DFT results

IGZO (InGaZnO4) in No. 10, F–H defect pair (F_i–H_i), Ga and Zn ordered in rows, charge +1, spin 1/2, about C1 symmetry, nucleus: Zn with 4 O at 1.96 to 2.02 Å, 2.02 Å from the atom with the most spin
functional: DD-PBE0 on HSE06 geometries
remark: a lower, rearranged state exists; the isotropic part lacks core polarization
a_iso(⁶⁷Zn): -12.1 MHz
⁶⁷Zn anisotropic hyperfine constant b (A∥ = a + 2b): -0.96 MHz

zinc oxide (ZnO), N on the O site (N_O), charge +1, spin 1, about C1 symmetry, nucleus: Zn with 3 O at 1.92 Å and 1 N at 2.19 Å, 2.19 Å from the atom with the most spin, mean of 2 alike
functional: r²SCAN on HSE06 geometries
remark: this charge is never the stable one; the isotropic part lacks core polarization
a_iso(⁶⁷Zn): -24.0 MHz
⁶⁷Zn anisotropic hyperfine constant b (A∥ = a + 2b): 4.14 MHz

silicon (Si), Zn–vacancy defect pair (Zn_Si–V_Si), charge -2, spin 1, about C3v symmetry, nucleus: Zn with 3 Si at 2.38 Å, part of the defect, 3.58 Å from the atom with the most spin
functional: r²SCAN on HSE06 geometries
remark: the isotropic part lacks core polarization
a_iso(⁶⁷Zn): -6.89 MHz
⁶⁷Zn anisotropic hyperfine constant b (A∥ = a + 2b): -0.62 MHz